Computed values

According to r2SCAN + SOC, Rb$_3$Rh$_2$Br$_9$ in P6$_3$/mmc has a valence spin splitting of 0.00 meV, a valence spin splitting coefficient α of 0.00 eV Å, a conduction spin splitting of 0.00 meV and a conduction spin splitting coefficient α of 0.00 eV Å.

At the r2SCAN level, the 193Ir Mössbauer parameters of Mg$_3$WIr$_4$ in P4/mmm shows an isomer shift against Ir metal (Ir) of 0.18 mm/s.

At the r2SCAN level, Sc2RuRh in Fm-3m shows a reflectance (450 nm) of 37 %, a reflectance (550 nm) of 39 %, a reflectance (633 nm) of 50 % and a reflectance (650 nm) of 53 %.

At the r2SCAN level, Ca$_5$PdZn$_4$ in P4/mmm shows an interband ε2 (0.5 eV) of 31, an interband ε2 (0.75 eV) of 14, an interband ε2 (1 eV) of 31, an interband ε2 (1.25 eV) of 16, an interband ε2 (1.5 eV) of 7.3 and an interband ε2 (2 eV) of 4.5.

At the r2SCAN level, SrCa$_2$S$_3$ in P-3m1 shows a field gradient Vzz (Sr) of -1.49 ×10²¹ V/m², a field gradient's asymmetry (Sr) of 0.00, a quadrupole coupling size (Sr) of 11.0 MHz, a highest NQR line (Sr) of 1.83 MHz, a field gradient Vzz (Ca) of 0.26 ×10²¹ V/m² and a field gradient's asymmetry (Ca) of 0.00.

At the r2SCAN level, Y$_3$Pt$_4$In$_7$ in C2/m shows an interband ε2 (3 eV) of 11 and an interband ε2 (5 eV) of 7.3.

According to r2SCAN, Ni$_2$CoGe in P4/mmm has a permittivity at 633 nm (ε1) of -10 and a permittivity at 633 nm (ε2) of 32.

According to r2SCAN, BaCu$_2$F$_7$ in C2/c has a mean Bader basin volume (Ba) of 23.0 Å³, a mean Bader basin volume (Cu) of 7.7 Å³ and a mean Bader basin volume (F) of 12.7 Å³.

According to r2SCAN, Sr$_2$PdPt in P4/mmm has a states at the Fermi level of 0.24 per eV per atom.

At the HSE06 level, HoAgSe$_2$ in I4$_1$md (remark: 4f levels left out) shows a computed band gap of 1.43 eV.

At the r2SCAN+U level, NiRhF$_6$ in R-3 shows an other spins edge below the valence band top of 0.16 eV and an other spins edge above the conduction band bottom of 2.01 eV.

At the r2SCAN level, Ca$_4$Al$_3$Si in Pmm2 shows a colour CIELAB (L*) of 75, a colour CIELAB (a*) of 7, a colour CIELAB (b*) of 7 and a colour CIELAB (C*) of 10.